First-principles data

## Bi₅As₄Te [Immm], at 2 GPa
PBEsol results
average DOS within approximately ±0.2 eV of the Fermi level: 0.334 states/eV per atom

## CoZnSe₂ [P4̄m2]
r²SCAN+rVV10 results
remark: not the ground state; without LO-TO splitting
top zone-centre optical mode: 250 cm^-1